{"compound": "otherwise Cl-passivated Si(001)-2×1 surface", "system": "reaction SiH2I2(g) → SiH2I* + I* (dissociative adsorption) at the two atoms of one dimer (bare Si and bare Si), lateral cell area of 2.36 nm²", "method": "transition-state theory on HSE06-D3(BJ)//r2SCAN+rVV10", "remark": "r2SCAN+rVV10 missed its lab check on barriers", "log10 of the rate constant of crossing the barrier in s⁻¹ (from the adsorbed state, 400 °C)": 11.9, "log10 of the rate constant of crossing the barrier in s⁻¹ (from the adsorbed state, 600 °C)": 11.9, "log10 of the rate constant of crossing the barrier in s⁻¹ (from the adsorbed state, 800 °C)": 12.0, "log10 of the rate constant of crossing the barrier in s⁻¹ (from the adsorbed state, 1000 °C)": 12.0}
{"compound": "hydroxylated α-cristobalite SiO2(101) with 4.9 single silanols per nm²", "system": "reaction O-H* + GaEt3 → O-GaEt2* + C2H6 (first ligand exchange), lateral cell area of 1.63 nm²", "method": "transition-state theory on ωB97M-V//r2SCAN+rVV10 with a CCSD(T) cluster correction", "remark": "r2SCAN+rVV10 missed its lab check on barriers", "log10 of the rate constant of crossing the barrier in s⁻¹ (from the adsorbed state, 100 °C)": 2.0, "log10 of the rate constant of crossing the barrier in s⁻¹ (from the adsorbed state, 200 °C)": 4.3, "log10 of the rate constant of crossing the barrier in s⁻¹ (from the adsorbed state, 300 °C)": 5.8, "log10 of the rate constant of crossing the barrier in s⁻¹ (from the adsorbed state, 400 °C)": 6.9}
{"compound": "otherwise H-passivated Si(001)-2×1 surface", "system": "reaction AsH2C(CH3)3(g) → AsHC(CH3)3* + H* (dissociative adsorption) at the two atoms of one dimer (bare Ge and bare Ge), lateral cell area of 2.36 nm²", "method": "transition-state theory on r2SCAN+rVV10", "remark": "this method missed its lab check on barriers", "log10 of the rate constant of crossing the barrier in s⁻¹ (from the adsorbed state, 400 °C)": 8.6, "log10 of the rate constant of crossing the barrier in s⁻¹ (from the adsorbed state, 600 °C)": 9.6, "log10 of the rate constant of crossing the barrier in s⁻¹ (from the adsorbed state, 800 °C)": 10.2, "log10 of the rate constant of crossing the barrier in s⁻¹ (from the adsorbed state, 1000 °C)": 10.6}